Q: What does PBEsol give for H migration by the interstitial mechanism in β-Ga2O3 (C2/m) (path: the lowest for long-range travel along one line, charge +1) (remark: not checked against measurements)?
A: The diffusion energy barrier is 0.31 eV, the migration volume (positive if pressure raises the barrier) is -2.5 Å^3, the slope of migration energy vs. tensile biaxial strain in the (001) plane is 14 meV/% and the strain sensitivity of the diffusion (migration) barrier, ∂Em/∂ε, uniaxial stress along [100], tension positive is 4 meV/%.

Q: What does ωB97X-D3(BJ) give for gaseous GaMe3(NHMe2)⁺ (doublet, cation of: (dimethylamine)trimethylgallium)?
A: The highest methyl ligand spin population (Hirshfeld) is 0.77 and the Hirshfeld spin population on the dimethylamine ligand is 0.01.

Q: What does LDA give for Mg-substituted rutile TiO2 (8-f.u. supercell, 1 Mg_Ti, 1 oxygen vacancy) (lowest-energy configuration found, (001) film under 0% biaxial strain, space group Cm, ideal rutile axes with a ≤ b, single domain at 0 K and constant strain) (remark: the same calculation in r2SCAN+rVV10 missed its lab check; the cell is polar, so this may be a frozen ferroelectric's response; undoped rutile TiO2 comes out much too soft)?
A: The relative permittivity normal to the film between −1 and +1 MV/cm is 82.2, the field-induced polarization perpendicular to the film at 1 MV/cm, for the stiffer field polarity is 7.14 μC/cm² and the capacitive energy density at 1 MV/cm (E ⊥ film plane, stiffer bias direction) is 3.46 J/cm³.

Q: What does PBEsol ΔSCF on r2SCAN+rVV10 geometries give for a Si atom (bonded to H and 3 N, and to O of the surface) of intact adsorbed SiH(NMe2)3 on clean amorphous InGaZnO4 (areal coverage of 0.86 per square nanometer) (remark: not checked against measurements; one small patch, and a learned potential made the glass; at best metastable, as a reacted form is lower; a bond of the surface opens)?
A: The core-level Si 2p3/2 binding-energy shift (relative to Si bonded to H and 3 N in gaseous SiH(NMe2)3) is 0.73 eV.

Q: What does HSE06 give for oxygen vacancy near the a-HfO2/a-SiO2 interface (z = 0.3 Å into a-HfO2 (z = 0 at interface 1), bonding neighbors: 1 Hf, 1 Si) (remark: one site in one model)?
A: The spin-only total magnetic moment of the supercell, charge state 0 is 0.00 μ_B and the shortest Si-Hf distance across the vacancy in charge state 0 is 2.86 Å.

Task: estimate the HSE06+rVV10 on r2SCAN+rVV10 geometries result for single Cs atom on unsupported graphene with one V_C point defect (remark: the same calculation in r2SCAN+rVV10 missed its lab check).
Answer: binding energy at the most stable site, relative to the free atom (positive = bound) 2.82 eV, energy at the top of the pass-through barrier, relative to the atom far from the sheet 8.31 eV, most favorable site energy, adatom on the perfect sheet as reference -1.17 eV and energy relative to an adatom on the pristine sheet at the transition state for passing through 9.96 eV

Q: What does ωB97M-V//ωB97X-D3(BJ) give for the gas-phase dissociative electron attachment e⁻ + AlH(iBu) → Al(iBu) + H⁻ (remark: not checked against measurements)?
A: The reaction threshold energy from thermochemistry at 0 K is 1.15 eV.

Q: What does CCSD(T)//ωB97X-D3(BJ) give for the gas-phase reaction e + MoO2FCl → MoO2Cl + F⁺ + 2e (remark: not checked against measurements; some of this molecule's thresholds have a large triples correction)?
A: The reaction threshold energy from thermochemistry at 0 K is 22.87 eV.

Q: What does B2GP-PLYP-D3(BJ)//ωB97X-D3(BJ) give for the gas-phase DEA pathway of BBr2(SH) with BBr2⁻ as the ionic fragment and SH as the neutral fragment (remark: not checked against measurements)?
A: The reaction threshold energy from thermochemistry at 0 K is 2.91 eV.

Q: What does r2SCAN+rVV10 give for the reaction SiHCl3(g) → SiCl3* + H* (dissociative adsorption; SiCl3 goes to the Ge atom and H to the Si atom) at neighbouring atoms of two dimers in one row (bare Si and bare Ge) on clean Si(001)-2x1 (surface cell area 2.36 nm²) (remark: the path was followed in a higher electronic state)?
A: The zero-point vibrational contribution to the energy of reaction, with the separated reactants as the zero of energy and the product as the final state is 0.01 eV.

Task: estimate the optB88-vdW//rev-vdW-DF2 result for the reaction Rh(CH2CHCH2)(CO)2(g) + 1/4 O2(g) → Rh(s) + 5/6 CH3CHCH2(g) + 5/2 CO(g) (remark: this method missed its lab check, putting depositions too far uphill).
Answer: ΔE_elec of reaction 0.28 eV, ΔG_rxn (200 °C, each gas at 1 bar) -1.26 eV, ΔG_rxn (300 °C, each gas at 1 bar) -1.55 eV and ΔG_rxn (400 °C, each gas at 1 bar) -1.84 eV

Task: estimate the scalar-relativistic r2SCAN result for an isolated pair of neutral Tc and La atoms (lowest electronic state found, spin-unrestricted).
Answer: mean-square total spin ⟨S²⟩ at a distance of 0.35 Å 0.00, mean-square total spin ⟨S²⟩ at a distance of 0.4 Å 0.00, mean-square total spin ⟨S²⟩ at a distance of 0.45 Å 0.00, mean-square total spin ⟨S²⟩ at a distance of 0.5 Å 0.00, mean-square total spin ⟨S²⟩ at a distance of 0.6 Å 12 and mean-square total spin ⟨S²⟩ at a distance of 0.7 Å 1.01

Q: What does r²SCAN give for interstitial Li in WN (Pm-3m)?
A: The partial charge on lithium from Bader analysis is 0.87 e, the local magnetic moment on Li is 0.0 μ_B, the relaxation volume is 2.3 Å^3 and the closest Li-N contact is 2.04 Å.

Q: What does r2SCAN+rVV10 give for pseudomorphic W on V(110) (1 monolayer) (remark: the slab's magnetism may be an artefact)?
A: The workfunction is 5.22 eV, the shortest distance between the first layer and substrate V atoms is 2.64 Å, the Bader charge q per atom, first atomic layer is -0.35 e, the absolute Hirshfeld spin moment per atom of the top layer is 0.00 μ_B and the surface-layer d-band centre with respect to the Fermi level is 0.20 eV.

Q: What does r2SCAN + T-matrix and Boltzmann transport give for substitutional As on the B site (AsB) in zinc-blende BP (F-43m, #216) (charge state +1, 1 unpaired electron, free-carrier scattering neglected) (remark: this method missed its lab check on dopants that give free carriers; leaves out scattering by the defect's spin or reorientation)?
A: The threshold defect concentration (10% decrease in lattice thermal conductivity κ_lat, 300 K) is 1.1e+18 per cm³ and the threshold defect concentration (50% decrease in lattice thermal conductivity κ_lat, 300 K) is 2.9e+19 per cm³.

Task: estimate the ωB97M-V//ωB97X-D3(BJ) result for gaseous CrH (name: chromium monohydride).
Answer: energy change of the cation on relaxation from the neutral geometry -0.04 eV

Q: What does RPBE + a wind-force scattering model give for the vacancy-mediated Si self-diffusion jump in LuSi (Cmcm, #63) (jump distance 4.13 Å, fractional displacement (-1, 0, 0)) (remark: the same calculation in r2SCAN missed its lab check; its sign is often wrong in transition metals)?
A: The electron-wind coefficient K = Z*_wind ρ for current along the jump (negative for a push along the electron flow) is -224 μΩ-cm.

Q: What does PBEsol + Boltzmann transport give for Al-terminated CsCl-type RuAl(100) with one adsorbed N atom per cell (142 Å² surface cell) (remark: the same calculation in r2SCAN missed its lab check on pure metals; a wider cell would probably scatter more)?
A: The surface diffuseness 1 − p (0 = fully specular) is 0.194, the excess resistivity × film thickness per surface, thick-film limit is 1.64 μΩ cm nm, the diffuse electron scattering cross section per defect is 25.6 Å² and the Δ(ρt) relative to the clean surface, per defect per nm² is 2.17 μΩ cm nm.

Task: estimate the LAK result for an orthorhombic Hf0.5Zr0.5O2 MIM capacitor with (111)-oriented TiN electrodes, 5.6 added O atoms per nm² and one Hf replaced by Ti (6.3×10¹³ defects/cm² in orthorhombic Hf0.5Zr0.5O2, on a site with 7 O neighbors, 7.7 Å from the electrode's surface plane at interface 1) (remark: one site in one model; not checked against measurements).
Answer: formation energy at the electrode's Fermi level (against hcp Ti and hcp Hf) 0.69 eV

Q: What does r2SCAN+rVV10 give for RuO4 adsorbed on amorphous MoO3, OH coverage 4.1 nm⁻² (native MoOx model) (1.46 nm² surface unit cell) (remark: one patch of a glass that a learned potential made)?
A: The change in the surface-normal dipole moment per cell on adsorption, positive if its positive end is on the vacuum side is 0.05 e Å, the shift in the adsorption energy due to zero-point vibrations is 0.02 eV and the adsorption entropy ΔS_ads at 250 °C and 1 bar, harmonic approximation is -145 J/(mol K).

Q: What does a collision-limit estimate on ωB97M-V//PBE0-D3(BJ) give for the gas-phase reaction Sn(iPr)(NMe2)3 → Sn(iPr)(NMe2)2 + NMe2 (remark: not checked against measurements)?
A: The upper limit of log10 k∞ (k∞ in s⁻¹) at 200 °C is -6.9, the upper limit of log10 k∞ (k∞ in s⁻¹) at 300 °C is -2.1 and the upper limit of log10 k∞ (k∞ in s⁻¹) at 400 °C is 1.2.

Task: estimate the r2SCAN+rVV10 result for O/Pt(111) with 22.5 O atoms nm⁻² adsorbed on the originally clean surface (surface unit cell of 0.80 nm²) (remark: a rebuilt layer, which a real surface needn't reach; r2SCAN+rVV10's magnetism here may be an artefact).
Answer: Q_Bader (mean, before modification) of surface Pt that ends up bonded to 1 added O 0.00 e, avg. Bader partial charge, surface Pt carrying 1 added O, after modification 0.24 e, pre-modification average Pt–Pt back-bond distance (bonds that remain unbroken) at surface Pt sites that bind 1 added O 2.775 Å and mean d(Pt–Pt) of intact back bonds, post-modification, surface Pt with 1 added O 2.767 Å

Q: What does ωB97M-V/SMD//B3LYP-D4 give for the aqueous cleavage of the Si-O bond of Si(OSiH3)2(OH)-OSiH3 (a cluster model of SiO2) by acetic acid (3 further explicit waters, etchant at 1 mol/L, associative path) (remark: this method missed its lab check)?
A: The gas-phase electronic contribution to ΔG‡ at 25 °C is -9.0 kJ mol⁻¹, the continuum solvation contribution to the Gibbs energy of activation at 25 °C is 3.8 kJ mol⁻¹, the zero-point energy contribution to the Gibbs free energy of activation at 25 °C is 16.9 kJ mol⁻¹, the thermal enthalpy term in the activation free energy at 25 °C is -6.9 kJ mol⁻¹ and the ΔG‡ − ΔH‡ at 25 °C (entropic term, −TΔS‡) is 74.3 kJ mol⁻¹.

Q: What does PBE0-D3(BJ)//ωB97X-D3(BJ) give for the SbF2⁺ + Cl + 2e⁻ channel in electron ionization of gaseous SbF2Cl (remark: not checked against measurements)?
A: The reaction threshold energy from thermochemistry at 0 K is 12.31 eV.